First-principles data

Within r²SCAN, CuZn2AlSe4 (I-42m, no. 121) is found to have a highest phonon frequency of 371 cm-1, a highest longitudinal phonon frequency at gamma of 371 cm-1, a mean phonon frequency of 171 cm-1, a Debye temperature of the mean phonon frequency of 327 K, a widest phonon gap of 103 cm-1 and a zero point energy of 31.7 meV/atom. Within r²SCAN+U, SnVO4 (Cmmm, no. 65) (T = 600 K) is found to have a lattice thermal conductivity (a) of 10 W/(m K), a lattice thermal conductivity (b) of 7.3 W/(m K) and a lattice thermal conductivity (c) of 13 W/(m K).